## ZrCrV4C2 (Amm2), 1 + 1 superlattice
r2SCAN meta-GGA results
mean distance from Cr to its 15 nearest neighbours: 2.710 Å